DFT results

According to isotropic Eliashberg theory in r2SCAN, Pd4Lu3 (space group R-3) has a r2SCAN-based critical temperature within the isotropic Migdal–Eliashberg formalism of 0.0 K.
At the isotropic Eliashberg theory in r2SCAN level, MgSc2O (space group P63/mmc) shows a r2SCAN-based critical temperature within the isotropic Migdal–Eliashberg formalism of 0.0 K.
At the isotropic Eliashberg theory in r2SCAN level, Mo3NiB3 (space group Cmcm) shows a r2SCAN-based critical temperature within the isotropic Migdal–Eliashberg formalism of 0.2 K.
According to isotropic Eliashberg theory in r2SCAN, Pt5Mg3 (space group Cmmm) has a r2SCAN-based critical temperature within the isotropic Migdal–Eliashberg formalism of 0.0 K.
According to isotropic Eliashberg theory in r2SCAN, HgBa (space group Pm-3m) has a r2SCAN-based critical temperature within the isotropic Migdal–Eliashberg formalism of 0.4 K. In experiments on HgBa (Pm-3m), the superconducting temperature is 2.32 K (CsCl type).
At the isotropic Eliashberg theory in r2SCAN level, SmAuGa (space group Pnma) shows a r2SCAN-based critical temperature within the isotropic Migdal–Eliashberg formalism of 1.1 K.
According to isotropic Eliashberg theory in r2SCAN, Zr2ScN3 (space group I4/mmm) has a r2SCAN-based critical temperature within the isotropic Migdal–Eliashberg formalism of 4.2 K.
At the isotropic Eliashberg theory in r2SCAN level, Ru7B3 (space group P63mc) shows a r2SCAN-based critical temperature within the isotropic Migdal–Eliashberg formalism of 11.9 K. As measured, it has a superconducting temperature of 2.58 K.
At the isotropic Eliashberg theory in r2SCAN level, A15 V3As shows a r2SCAN-based critical temperature within the isotropic Migdal–Eliashberg formalism of 0.6 K. In the lab, it shows a superconducting temperature of 0.2 K (A15 (Cr3Si type)).
According to isotropic Eliashberg theory in r2SCAN, Hf2YN3 (space group P-3m1) has a r2SCAN-based critical temperature within the isotropic Migdal–Eliashberg formalism of 4.4 K.
At the isotropic Eliashberg theory in r2SCAN level, Zr2HfN3 (space group P-3m1) shows a r2SCAN-based critical temperature within the isotropic Migdal–Eliashberg formalism of 13.2 K.
According to isotropic Eliashberg theory in r2SCAN, rock-salt GaTe (space group Fm-3m) has a r2SCAN-based critical temperature within the isotropic Migdal–Eliashberg formalism of 3.4 K.
At the isotropic Eliashberg theory in r2SCAN level, Ga3AuNd (space group I4mm) shows a r2SCAN-based critical temperature within the isotropic Migdal–Eliashberg formalism of 0.1 K.
According to isotropic Eliashberg theory in r2SCAN, Sn4P3 (space group R-3m) has a r2SCAN-based critical temperature within the isotropic Migdal–Eliashberg formalism of 0.5 K.
At the isotropic Eliashberg theory in r2SCAN level, GaNbScC (space group P-6m2) shows a r2SCAN-based critical temperature within the isotropic Migdal–Eliashberg formalism of 0.0 K.
According to isotropic Eliashberg theory in r2SCAN, ZnAg3Ba4 (space group Pmm2) has a r2SCAN-based critical temperature within the isotropic Migdal–Eliashberg formalism of 0.1 K.
According to isotropic Eliashberg theory in r2SCAN, MnP-type PtGe has a r2SCAN-based critical temperature within the isotropic Migdal–Eliashberg formalism of 0.0 K. In experiments on it, the superconducting temperature is 0.4 K (B31).
At the isotropic Eliashberg theory in r2SCAN level, cubic NbBaO3 shows a r2SCAN-based critical temperature within the isotropic Migdal–Eliashberg formalism of 0.0 K.
At the isotropic Eliashberg theory in r2SCAN level, Pd3LaS4 (space group Pm-3n) shows a r2SCAN-based critical temperature within the isotropic Migdal–Eliashberg formalism of 0.5 K.
At the isotropic Eliashberg theory in r2SCAN level, Zr3HfO (space group Pm-3m) shows a r2SCAN-based critical temperature within the isotropic Migdal–Eliashberg formalism of 0.5 K.
According to isotropic Eliashberg theory in r2SCAN, In4Pd3Li (space group R-3m) has a r2SCAN-based critical temperature within the isotropic Migdal–Eliashberg formalism of 0.9 K.
At the isotropic Eliashberg theory in r2SCAN level, ThPtAl (space group P-62m) shows a r2SCAN-based critical temperature within the isotropic Migdal–Eliashberg formalism of 0.0 K.
According to isotropic Eliashberg theory in r2SCAN, Mo2BC (space group Cmcm) has a r2SCAN-based critical temperature within the isotropic Migdal–Eliashberg formalism of 9.1 K. As measured, Mo2BC (Cmcm) has a superconducting temperature of 5.4 K.
At the isotropic Eliashberg theory in r2SCAN level, CsCl-type PdCa shows a r2SCAN-based critical temperature within the isotropic Migdal–Eliashberg formalism of 0.0 K.
At the isotropic Eliashberg theory in r2SCAN level, Pd3NiSi4 (space group P21/m) shows a r2SCAN-based critical temperature within the isotropic Migdal–Eliashberg formalism of 0.0 K.
At the isotropic Eliashberg theory in r2SCAN level, Pd5Mg2Sb (space group Pbam) shows a r2SCAN-based critical temperature within the isotropic Migdal–Eliashberg formalism of 0.0 K.
According to isotropic Eliashberg theory in r2SCAN, Ir3Lu2Si5 (space group Ibam) has a r2SCAN-based critical temperature within the isotropic Migdal–Eliashberg formalism of 1.7 K.
According to isotropic Eliashberg theory in r2SCAN, InZr2N MAX phase has a r2SCAN-based critical temperature within the isotropic Migdal–Eliashberg formalism of 0.5 K.
According to isotropic Eliashberg theory in r2SCAN, AlNi3Sc3 (space group Cmcm) has a r2SCAN-based critical temperature within the isotropic Migdal–Eliashberg formalism of 0.0 K.
At the isotropic Eliashberg theory in r2SCAN level, ZrHf3N4 (space group R-3m) shows a r2SCAN-based critical temperature within the isotropic Migdal–Eliashberg formalism of 12.2 K.
At the isotropic Eliashberg theory in r2SCAN level, GaZr3O (space group Cmcm) shows a r2SCAN-based critical temperature within the isotropic Migdal–Eliashberg formalism of 0.8 K.
At the isotropic Eliashberg theory in r2SCAN level, AuAs2 (space group Pa-3) shows a r2SCAN-based critical temperature within the isotropic Migdal–Eliashberg formalism of 0.2 K.